Rh2Ga9 (P21/c, monoclinic) (r²SCAN meta-GGA geometry, axes labelled c, a, b from longest to shortest) was studied in HSE06 + Boltzmann transport with a constant mean free path (remark: the same calculation in r2SCAN missed its lab check), where its orientationally averaged weak-field ordinary Hall coefficient at 295 K equals 2.05 ×10⁻¹⁰ m³/C.

Within HSE06 + Boltzmann transport with a constant mean free path, zirconium thallium carbide MAX phase (r2SCAN-optimized geometry) (remark: the same calculation in r2SCAN missed its lab check; so anisotropic that a polycrystal's value can lie far from the mean) is found to have a normal Hall coefficient at 295 K (low field along a, negative for n-type conduction) of 6.98 ×10⁻¹⁰ m³/C, a low-field ordinary Hall coefficient R_H at 295 K for B ∥ c of 5.34 ×10⁻¹⁰ m³/C and an orientationally averaged weak-field ordinary Hall coefficient at 295 K of 6.43 ×10⁻¹⁰ m³/C.

Within r2SCAN + Boltzmann transport with a constant relaxation time, Co4SnSb12 (Im-3) (r2SCAN structure) (remark: this method missed its lab check on Hall coefficients for a constant mean free path) is found to have an ordinary Hall coefficient for ω_cτ ≪ 1 at 295 K (R_H < 0 for electrons) of -3.50 ×10⁻¹⁰ m³/C.

Zr6CoAs2 (P-62m, hexagonal) (r2SCAN-optimized geometry) was studied in HSE06 + Boltzmann transport with a constant mean free path (remark: the same calculation in r2SCAN missed its lab check; so anisotropic that a polycrystal's value can lie far from the mean), where its normal Hall coefficient at 295 K (low field along a, negative for n-type conduction) equals -1.86 ×10⁻¹⁰ m³/C, its low-field ordinary Hall coefficient R_H at 295 K for B ∥ c equals 16.5 ×10⁻¹⁰ m³/C and its orientationally averaged weak-field ordinary Hall coefficient at 295 K equals 4.25 ×10⁻¹⁰ m³/C.

KSn2 (P63/mmc, hexagonal) (r2SCAN-optimized geometry) was studied in LAK + Boltzmann transport with a constant relaxation time (remark: the same calculation in r2SCAN missed its lab check on Hall coefficients for a constant mean free path), where its normal Hall coefficient at 295 K (low field along a, negative for n-type conduction) equals 0.350 ×10⁻¹⁰ m³/C, its low-field ordinary Hall coefficient R_H at 295 K for B ∥ c equals -4.09 ×10⁻¹⁰ m³/C and its orientationally averaged weak-field ordinary Hall coefficient at 295 K equals -1.13 ×10⁻¹⁰ m³/C.

CaHgSn (P63mc, hexagonal) (r2SCAN-optimized geometry) was studied in PBEsol + Boltzmann transport with a constant relaxation time (remark: the same calculation in r2SCAN missed its lab check on Hall coefficients for a constant mean free path; a component's sign depends on the scattering that is assumed; so anisotropic that a polycrystal's value can lie far from the mean), where its normal Hall coefficient at 295 K (low field along a, negative for n-type conduction) equals -1.73 ×10⁻¹⁰ m³/C, its low-field ordinary Hall coefficient R_H at 295 K for B ∥ c equals -24.2 ×10⁻¹⁰ m³/C and its orientationally averaged weak-field ordinary Hall coefficient at 295 K equals -9.21 ×10⁻¹⁰ m³/C.

Within PBEsol + Boltzmann transport with a constant mean free path, ψ-Au3In2 (r2SCAN-optimized geometry) (remark: the same calculation in r2SCAN missed its lab check; the lattice has imaginary phonons at 295 K in one or more functionals) is found to have a normal Hall coefficient at 295 K (low field along a, negative for n-type conduction) of 0.531 ×10⁻¹⁰ m³/C, a low-field ordinary Hall coefficient R_H at 295 K for B ∥ c of 0.860 ×10⁻¹⁰ m³/C and an orientationally averaged weak-field ordinary Hall coefficient at 295 K of 0.641 ×10⁻¹⁰ m³/C.

Lu5Sn3 (P63/mcm, hexagonal) (r2SCAN-optimized geometry) was studied in LAK + Boltzmann transport with a constant mean free path (remark: the same calculation in r2SCAN missed its lab check; may not be converged), where its normal Hall coefficient at 295 K (low field along a, negative for n-type conduction) equals -8.37 ×10⁻¹⁰ m³/C, its low-field ordinary Hall coefficient R_H at 295 K for B ∥ c equals -7.55 ×10⁻¹⁰ m³/C and its orientationally averaged weak-field ordinary Hall coefficient at 295 K equals -8.10 ×10⁻¹⁰ m³/C.

NaPt3B (P6/mmm, hexagonal) (r2SCAN-optimized geometry) was studied in r2SCAN with spin–orbit coupling + Boltzmann transport with a constant relaxation time (remark: the same calculation in r2SCAN missed its lab check on Hall coefficients for a constant mean free path; a component's sign depends on the scattering that is assumed), where its normal Hall coefficient at 295 K (low field along a, negative for n-type conduction) equals -0.420 ×10⁻¹⁰ m³/C, its low-field ordinary Hall coefficient R_H at 295 K for B ∥ c equals -1.44 ×10⁻¹⁰ m³/C and its orientationally averaged weak-field ordinary Hall coefficient at 295 K equals -0.759 ×10⁻¹⁰ m³/C.

TaBe12 (I4/mmm, tetragonal) (r2SCAN-optimized geometry) was studied in HSE06 + Boltzmann transport with a constant relaxation time (remark: the same calculation in r2SCAN missed its lab check on Hall coefficients for a constant mean free path), where its normal Hall coefficient at 295 K (low field along a, negative for n-type conduction) equals 3.99 ×10⁻¹⁰ m³/C, its low-field ordinary Hall coefficient R_H at 295 K for B ∥ c equals 6.67 ×10⁻¹⁰ m³/C and its orientationally averaged weak-field ordinary Hall coefficient at 295 K equals 4.88 ×10⁻¹⁰ m³/C.

Mg3Hg (R32) (r2SCAN structure) was studied in HSE06 + Boltzmann transport with a constant relaxation time (remark: the same calculation in r2SCAN missed its lab check on Hall coefficients for a constant mean free path; the mean Hall coefficient's sign depends on the scattering that is assumed), where its normal Hall coefficient at 295 K (low field along a, negative for n-type conduction) equals -0.424 ×10⁻¹⁰ m³/C, its low-field ordinary Hall coefficient R_H at 295 K for B ∥ c equals 1.98 ×10⁻¹⁰ m³/C and its orientationally averaged weak-field ordinary Hall coefficient at 295 K equals 0.379 ×10⁻¹⁰ m³/C.

Within PBEsol + Boltzmann transport with a constant relaxation time, La2CCl (R-3m, rhombohedral) (r2SCAN-optimized geometry) (remark: the same calculation in r2SCAN missed its lab check on Hall coefficients for a constant mean free path; so anisotropic that a polycrystal's value can lie far from the mean) is found to have a normal Hall coefficient at 295 K (low field along a, negative for n-type conduction) of -5.32 ×10⁻¹⁰ m³/C, a low-field ordinary Hall coefficient R_H at 295 K for B ∥ c of -4.39 ×10⁻¹⁰ m³/C and an orientationally averaged weak-field ordinary Hall coefficient at 295 K of -5.01 ×10⁻¹⁰ m³/C.

YZnGa (P63/mmc, hexagonal) (r2SCAN-optimized geometry) was studied in HSE06 + Boltzmann transport with a constant mean free path (remark: the same calculation in r2SCAN missed its lab check; a component's sign depends on the scattering that is assumed), where its normal Hall coefficient at 295 K (low field along a, negative for n-type conduction) equals 1.13 ×10⁻¹⁰ m³/C, its low-field ordinary Hall coefficient R_H at 295 K for B ∥ c equals -0.965 ×10⁻¹⁰ m³/C and its orientationally averaged weak-field ordinary Hall coefficient at 295 K equals 0.433 ×10⁻¹⁰ m³/C.

Ta3Sn (Pm-3n) (r2SCAN structure) was studied in r2SCAN with spin–orbit coupling + Boltzmann transport with a constant mean free path (remark: the same calculation in r2SCAN missed its lab check), where its ordinary Hall coefficient for ω_cτ ≪ 1 at 295 K (R_H < 0 for electrons) equals 3.45 ×10⁻¹⁰ m³/C.

Within HSE06 + Boltzmann transport with a constant mean free path, YAuGe (P63mc, hexagonal) (r2SCAN-optimized geometry) (remark: the same calculation in r2SCAN missed its lab check; its Fermi surface is small, so slight doping could change this greatly; the mean Hall coefficient's sign depends on the scattering that is assumed; so anisotropic that a polycrystal's value can lie far from the mean) is found to have a normal Hall coefficient at 295 K (low field along a, negative for n-type conduction) of -94.3 ×10⁻¹⁰ m³/C, a low-field ordinary Hall coefficient R_H at 295 K for B ∥ c of 27.1 ×10⁻¹⁰ m³/C and an orientationally averaged weak-field ordinary Hall coefficient at 295 K of -53.8 ×10⁻¹⁰ m³/C.

BaIr2B2 (I4/mmm, tetragonal) (r2SCAN-optimized geometry) was studied in r2SCAN with spin–orbit coupling + Boltzmann transport with a constant relaxation time (remark: the same calculation in r2SCAN missed its lab check on Hall coefficients for a constant mean free path), where its normal Hall coefficient at 295 K (low field along a, negative for n-type conduction) equals -10.6 ×10⁻¹⁰ m³/C, its low-field ordinary Hall coefficient R_H at 295 K for B ∥ c equals 9.62 ×10⁻¹⁰ m³/C and its orientationally averaged weak-field ordinary Hall coefficient at 295 K equals -3.86 ×10⁻¹⁰ m³/C.

SrCu2Ge2 (I4/mmm, tetragonal) (r2SCAN-optimized geometry) was studied in r2SCAN + Boltzmann transport with a constant relaxation time (remark: this method missed its lab check on Hall coefficients for a constant mean free path), where its normal Hall coefficient at 295 K (low field along a, negative for n-type conduction) equals 1.48 ×10⁻¹⁰ m³/C, its low-field ordinary Hall coefficient R_H at 295 K for B ∥ c equals -0.259 ×10⁻¹⁰ m³/C and its orientationally averaged weak-field ordinary Hall coefficient at 295 K equals 0.901 ×10⁻¹⁰ m³/C.

Within PBEsol + Boltzmann transport with a constant relaxation time, SnTa3S6 (P63/mcm, hexagonal) (r2SCAN-optimized geometry) (remark: the same calculation in r2SCAN missed its lab check on Hall coefficients for a constant mean free path; so anisotropic that a polycrystal's value can lie far from the mean) is found to have a normal Hall coefficient at 295 K (low field along a, negative for n-type conduction) of 7.01 ×10⁻¹⁰ m³/C, a low-field ordinary Hall coefficient R_H at 295 K for B ∥ c of 14.3 ×10⁻¹⁰ m³/C and an orientationally averaged weak-field ordinary Hall coefficient at 295 K of 9.45 ×10⁻¹⁰ m³/C.

Within LAK + Boltzmann transport with a constant mean free path, Au4Al (P213, cubic) (r2SCAN-optimized geometry) (remark: the same calculation in r2SCAN missed its lab check; the mean Hall coefficient's sign depends on the scattering that is assumed) is found to have an ordinary Hall coefficient for ω_cτ ≪ 1 at 295 K (R_H < 0 for electrons) of -0.399 ×10⁻¹⁰ m³/C.

Within r2SCAN + Boltzmann transport with a constant mean free path, NiAs-type IrSn (P63/mmc, hexagonal) (r2SCAN-optimized geometry) (remark: this method missed its lab check; a component's sign depends on the scattering that is assumed) is found to have a normal Hall coefficient at 295 K (low field along a, negative for n-type conduction) of -0.810 ×10⁻¹⁰ m³/C, a low-field ordinary Hall coefficient R_H at 295 K for B ∥ c of -0.849 ×10⁻¹⁰ m³/C and an orientationally averaged weak-field ordinary Hall coefficient at 295 K of -0.823 ×10⁻¹⁰ m³/C.

Within LAK + Boltzmann transport with a constant mean free path, Pt5TlAs (P4/mmm, tetragonal) (r2SCAN-optimized geometry) (remark: the same calculation in r2SCAN missed its lab check; a component's sign depends on the scattering that is assumed) is found to have a normal Hall coefficient at 295 K (low field along a, negative for n-type conduction) of -4.94 ×10⁻¹⁰ m³/C, a low-field ordinary Hall coefficient R_H at 295 K for B ∥ c of 24.6 ×10⁻¹⁰ m³/C and an orientationally averaged weak-field ordinary Hall coefficient at 295 K of 4.92 ×10⁻¹⁰ m³/C.

ZrRuSi (P-62m, hexagonal) (r2SCAN-optimized geometry) was studied in HSE06 + Boltzmann transport with a constant relaxation time (remark: the same calculation in r2SCAN missed its lab check on Hall coefficients for a constant mean free path; so anisotropic that a polycrystal's value can lie far from the mean), where its normal Hall coefficient at 295 K (low field along a, negative for n-type conduction) equals -1.40 ×10⁻¹⁰ m³/C, its low-field ordinary Hall coefficient R_H at 295 K for B ∥ c equals -7.29 ×10⁻¹⁰ m³/C and its orientationally averaged weak-field ordinary Hall coefficient at 295 K equals -3.37 ×10⁻¹⁰ m³/C.

Within LAK + Boltzmann transport with a constant mean free path, AlB2-type lutetium diboride (r2SCAN-optimized geometry) (remark: the same calculation in r2SCAN missed its lab check) is found to have a normal Hall coefficient at 295 K (low field along a, negative for n-type conduction) of 0.370 ×10⁻¹⁰ m³/C, a low-field ordinary Hall coefficient R_H at 295 K for B ∥ c of -0.842 ×10⁻¹⁰ m³/C and an orientationally averaged weak-field ordinary Hall coefficient at 295 K of -0.034 ×10⁻¹⁰ m³/C.

CaIrSn2 (Cmcm) (r2SCAN structure, axes a < c < b) was studied in r2SCAN with spin–orbit coupling + Boltzmann transport with a constant relaxation time (remark: the same calculation in r2SCAN missed its lab check on Hall coefficients for a constant mean free path), where its normal Hall coefficient at 295 K (low field along a, negative for n-type conduction) equals 5.52 ×10⁻¹⁰ m³/C, its ordinary Hall effect (OHE) coefficient in a weak b-axis magnetic field at 295 K (negative for electrons) equals 6.77 ×10⁻¹⁰ m³/C, its low-field ordinary Hall coefficient R_H at 295 K for B ∥ c equals 3.70 ×10⁻¹⁰ m³/C and its orientationally averaged weak-field ordinary Hall coefficient at 295 K equals 5.33 ×10⁻¹⁰ m³/C.